Simulation summary

r2SCAN+rVV10 predicts that a shorted capacitor of wurtzite Al0.67Sc0.33N (0001) between Ti-ended TiN(111) electrodes (8 cation planes thick, ordered alloy with zigzag chains of the rarer cation, rock-salt TiN strained to fit the film, abrupt single-domain model) (remark: not checked against measurements) has an average out-of-plane polar displacement of cations relative to anions in the bulk of 0.50 Å.